Computed values

According to r²SCAN+rVV10, Y5Te5S2 in C2/m has a calculated electronic band gap Eg with SOC included of 0.00 eV.
At the DFT-r2SCAN level, rhombohedral Au4Ag2MgCa in R-3m, no. 166 shows a calculated electronic band gap Eg with SOC included of 0.00 eV.
According to DFT-r2SCAN, tetragonal Pt4MgSr2As3 in P-4m2, no. 115 has a calculated electronic band gap Eg with SOC included of 0.00 eV.
At the r²SCAN+rVV10 level, hexagonal PdSrSb in P-6m2, no. 187 shows a calculated electronic band gap Eg with SOC included of 0.00 eV.
According to DFT-r2SCAN, tetragonal In4Au3MgSr2 in P-4m2, no. 115 has a calculated electronic band gap Eg with SOC included of 0.00 eV.
At the r²SCAN+rVV10 level, tetragonal YLaSb in I4/mmm, no. 139 shows a calculated electronic band gap Eg with SOC included of 0.00 eV.
According to DFT-r2SCAN, AgPaS3 in Pmc21 has a calculated electronic band gap Eg with SOC included of 0.00 eV.
According to DFT-r2SCAN, Zr2Ir4Zn3 in C2/m has a calculated electronic band gap Eg with SOC included of 0.00 eV.
At the DFT-r2SCAN level, Ti2Nb6Pt in C2/m shows a calculated electronic band gap Eg with SOC included of 0.00 eV.
According to DFT-r2SCAN, tetragonal AlPdHf2 in P4/nmm, no. 129 has a calculated electronic band gap Eg with SOC included of 0.00 eV.
According to DFT-r2SCAN, orthorhombic PtCaBa2 in Pnna, no. 52 has a calculated electronic band gap Eg with SOC included of 0.00 eV.
According to DFT-HSE06, 1T'-molybdenum ditelluride has a calculated electronic band gap Eg with SOC included of 0.00 eV. When MoTe2 (1T', P21/m) is measured, the optical gap is 0.06 eV (monolayer, mechanically exfoliated, approximate, FTIR absorption).
According to DFT-HSE06, orthorhombic germanium ditelluride in Ibam, no. 72 has a calculated electronic band gap Eg with SOC included of 0.00 eV. When GeTe2 (phase not stated) is measured, the optical gap is 0.81 eV (film, annealed at 160 °C, partly crystallised, Tauc plot).
At the r²SCAN+rVV10 level, monoclinic Ti2PuNa3Te6 in C2/m, no. 12 shows a calculated electronic band gap Eg with SOC included of 0.00 eV.
According to DFT-r2SCAN, monoclinic Y6C2PTe3 in C2/m, no. 12 has a calculated electronic band gap Eg with SOC included of 0.00 eV.
According to DFT-HSE06, hexagonal SnMgSr in P63/mmc, no. 194 has a calculated electronic band gap Eg with SOC included of 0.00 eV.